Computed values

[r2SCAN+rVV10, with faces that a learned potential relaxed and DFT didn't] BaLa2Ga5 (R-3m): nanoparticle formation energy ΔE_f at a size of 5 nm, using slab models relaxed only with a machine-learned interatomic potential = -0.557 eV/atom
[r2SCAN, with faces that a learned potential relaxed and DFT didn't] D03 Ta3W: nanoparticle formation energy ΔE_f at a size of 5 nm, using slab models relaxed only with a machine-learned interatomic potential = 0.391 eV/atom
[r2SCAN, with faces that a learned potential relaxed and DFT didn't] alpha-PbO2-type SnO2: nanoparticle formation energy ΔE_f at a size of 5 nm, using slab models relaxed only with a machine-learned interatomic potential = -1.686 eV/atom
[PBEsol, with faces that a learned potential relaxed and DFT didn't] CaScSb (P4/nmm): nanoparticle formation energy ΔE_f at a size of 5 nm, using slab models relaxed only with a machine-learned interatomic potential = -0.676 eV/atom
[r2SCAN, with faces that a learned potential relaxed and DFT didn't] Hf2MnHg2 (I4/mmm): nanoparticle formation energy ΔE_f at a size of 5 nm, using slab models relaxed only with a machine-learned interatomic potential = 0.186 eV/atom
[r2SCAN+U, with faces that a learned potential relaxed and DFT didn't] CaNiSi2O6 (C2/c): nanoparticle formation energy ΔE_f at a size of 5 nm, using slab models relaxed only with a machine-learned interatomic potential = -2.770 eV/atom
[r2SCAN+rVV10, with faces that a learned potential relaxed and DFT didn't] NaYAg2 (P4/nmm): nanoparticle formation energy ΔE_f at a size of 5 nm, using slab models relaxed only with a machine-learned interatomic potential = -0.033 eV/atom
[PBEsol, with faces that a learned potential relaxed and DFT didn't] NaSr2(SO4)2(OH) (P3_1): nanoparticle formation energy ΔE_f at a size of 5 nm, using slab models relaxed only with a machine-learned interatomic potential = -2.056 eV/atom
[PBEsol, with faces that a learned potential relaxed and DFT didn't] HgIn2SnP4 (I-4): nanoparticle formation energy ΔE_f at a size of 5 nm, using slab models relaxed only with a machine-learned interatomic potential = 0.073 eV/atom
[r2SCAN+rVV10, with faces that a learned potential relaxed and DFT didn't] NaZn3GaSe5 (P2_12_12_1): nanoparticle formation energy ΔE_f at a size of 5 nm, using slab models relaxed only with a machine-learned interatomic potential = -0.771 eV/atom
[PBEsol, with faces that a learned potential relaxed and DFT didn't] MgCu2-type YPt2: nanoparticle formation energy ΔE_f at a size of 5 nm, using slab models relaxed only with a machine-learned interatomic potential = -0.820 eV/atom
[r2SCAN, with faces that a learned potential relaxed and DFT didn't] LuO(OH) (I4/m): nanoparticle formation energy ΔE_f at a size of 5 nm, using slab models relaxed only with a machine-learned interatomic potential = -2.700 eV/atom
[r2SCAN, with faces that a learned potential relaxed and DFT didn't] Zr4TlB7 (P-6m2): nanoparticle formation energy ΔE_f at a size of 5 nm, using slab models relaxed only with a machine-learned interatomic potential = -0.715 eV/atom
[r2SCAN, with faces that a learned potential relaxed and DFT didn't] Ir3AsP (I4/mmm): nanoparticle formation energy ΔE_f at a size of 5 nm, using slab models relaxed only with a machine-learned interatomic potential = -0.136 eV/atom
[r2SCAN, with faces that a learned potential relaxed and DFT didn't] Ta20Si13 (C2/c): nanoparticle formation energy ΔE_f at a size of 5 nm, using slab models relaxed only with a machine-learned interatomic potential = -0.300 eV/atom
[PBEsol, with faces that a learned potential relaxed and DFT didn't] orthorhombic LaScO3 (Pnma): nanoparticle formation energy ΔE_f at a size of 5 nm, using slab models relaxed only with a machine-learned interatomic potential = -3.448 eV/atom
[r2SCAN+rVV10, with faces that a learned potential relaxed and DFT didn't] Ba4CaHg2Si2 (I4/mcm), face: (0 0 1): nanoparticle formation energy ΔE_f at a size of 5 nm, using slab models relaxed only with a machine-learned interatomic potential = -0.304 eV/atom
[r2SCAN+U, with faces that a learned potential relaxed and DFT didn't] FeOF (Pbam): nanoparticle formation energy ΔE_f at a size of 5 nm, using slab models relaxed only with a machine-learned interatomic potential = -2.025 eV/atom
[r2SCAN+rVV10, with faces that a learned potential relaxed and DFT didn't] CsIr2Si2 (I4/mmm): nanoparticle formation energy ΔE_f at a size of 5 nm, using slab models relaxed only with a machine-learned interatomic potential = -0.271 eV/atom
[r2SCAN, with faces that a learned potential relaxed and DFT didn't] Ti13B12 (Cmmm): nanoparticle formation energy ΔE_f at a size of 5 nm, using slab models relaxed only with a machine-learned interatomic potential = -0.511 eV/atom
[r2SCAN, with faces that a learned potential relaxed and DFT didn't] SrPdC4 (P6/mmm): nanoparticle formation energy ΔE_f at a size of 5 nm, using slab models relaxed only with a machine-learned interatomic potential = -0.041 eV/atom
[r2SCAN+rVV10, with faces that a learned potential relaxed and DFT didn't] KLa3TeSe2 (P4/nmm): nanoparticle formation energy ΔE_f at a size of 5 nm, using slab models relaxed only with a machine-learned interatomic potential = -1.657 eV/atom
[r2SCAN, with faces that a learned potential relaxed and DFT didn't] Ba3VO5 (P4/mmm): nanoparticle formation energy ΔE_f at a size of 5 nm, using slab models relaxed only with a machine-learned interatomic potential = -2.809 eV/atom
[r2SCAN, with faces that a learned potential relaxed and DFT didn't] Ru2O2F5 (P-1): nanoparticle formation energy ΔE_f at a size of 5 nm, using slab models relaxed only with a machine-learned interatomic potential = -1.579 eV/atom
[r2SCAN+U, with faces that a learned potential relaxed and DFT didn't] K3Mo4O12 (C2/m): nanoparticle formation energy ΔE_f at a size of 5 nm, using slab models relaxed only with a machine-learned interatomic potential = -2.033 eV/atom
[r2SCAN+rVV10, with faces that a learned potential relaxed and DFT didn't] Ag2Cd3Al (P6_3/mmc), face: (0 0 1): nanoparticle formation energy ΔE_f at a size of 5 nm, using slab models relaxed only with a machine-learned interatomic potential = 0.108 eV/atom
[r2SCAN, with faces that a learned potential relaxed and DFT didn't] MgIr2Ge (Fm-3m): nanoparticle formation energy ΔE_f at a size of 5 nm, using slab models relaxed only with a machine-learned interatomic potential = -0.181 eV/atom
[r2SCAN+rVV10, with faces that a learned potential relaxed and DFT didn't] K2ZnSiSe4 (I-42m): nanoparticle formation energy ΔE_f at a size of 5 nm, using slab models relaxed only with a machine-learned interatomic potential = -0.969 eV/atom
[r2SCAN, with faces that a learned potential relaxed and DFT didn't] YPd5Tl2 (I4/mmm), face: (0 0 1): nanoparticle formation energy ΔE_f at a size of 5 nm, using slab models relaxed only with a machine-learned interatomic potential = -0.283 eV/atom
[r2SCAN, with faces that a learned potential relaxed and DFT didn't] Li2La3C (I4/mmm), face: (0 0 1): nanoparticle formation energy ΔE_f at a size of 5 nm, using slab models relaxed only with a machine-learned interatomic potential = 0.164 eV/atom
[r2SCAN, with faces that a learned potential relaxed and DFT didn't] NdTaO4 (P2): nanoparticle formation energy ΔE_f at a size of 5 nm, using slab models relaxed only with a machine-learned interatomic potential = -3.347 eV/atom
[r2SCAN, with faces that a learned potential relaxed and DFT didn't] ZrSnO4 (P2/c): nanoparticle formation energy ΔE_f at a size of 5 nm, using slab models relaxed only with a machine-learned interatomic potential = -2.610 eV/atom